{"compound": "Ca2Ni9Sr", "space_group": "#166", "method": "WC", "remark": "doubtful: the average over energy may be far from the value at the Fermi level itself, and can even change the other way", "D(E) averaged from about 0.4 eV below to about 0.4 eV above E_F [states/eV per atom]": 1.138}
{"compound": "Y4AuAsSe2", "space_group": "Cmmm", "method": "r²SCAN", "D(E) averaged from about 0.4 eV below to about 0.4 eV above E_F [states/eV per atom]": 0.504, "relative energy E_rel (reference: P2/m ordering) [meV per atom]": -11.36}
{"compound": "AsAuSb", "space_group": "#198", "system": "at 2 GPa", "method": "HSE06", "D(E) averaged from about 0.4 eV below to about 0.4 eV above E_F [states/eV per atom]": 0.334}
{"compound": "Cu2MnPt", "space_group": "#139", "system": "spin-parallel state", "method": "r2SCAN-L", "D(E) averaged from about 0.4 eV below to about 0.4 eV above E_F [states/eV per atom]": 0.389, "spin polarization around the Fermi energy [%]": -13.82, "largest local spin magnetic moment μ_spin [μ_B]": 3.879}